DFT results

formula, symmetry, theory, result
Ce6Mg23Ge, "Fm-3m, No. 225", r2SCAN meta-GGA, dNN(Mg–Mg) 2.98 angstrom; nearest-neighbour bond length d(Ce–Ge) 2.99 angstrom
Pr3Cu4Sn4, "Immm, No. 71", r2SCAN meta-GGA, Cu-site Vzz -1.70 ×10²¹ V/m²; EFG asymmetry (Cu) 0.66; abs(CQ) for Cu 9.06 MHz; highest Cu NQR frequency 4.85 MHz
TaV2Co5, I4/mmm, r2SCAN meta-GGA, magnetization M 1.02 μB/atom
NH4Gd(C2O4)2·H2O, "P2/c, No. 13", r2SCAN+rVV10, magnetization M 0.33 μB/atom
AgZnAlF6, "P-31c, No. 163", r2SCAN meta-GGA, F 2p orbital occupancy per atom 5.7; occupied F 2p band centre relative to the VBM -4.55 eV
LiPb2YTe4, "P2/m, No. 10", r2SCAN+rVV10, energy spacing of the two uppermost valence bands 0.68 eV
Cu2Mg(PO4)2, "P1, No. 1", r2SCAN+U, magnetization M 0.00 μB/atom
TbAl2Si2, "P-3m1, No. 164", r2SCAN meta-GGA, avg. Bader vol. (Tb) 17.9 Å^3; avg. Bader vol. (Al) 8.2 Å^3; avg. Bader vol. (Si) 32.9 Å^3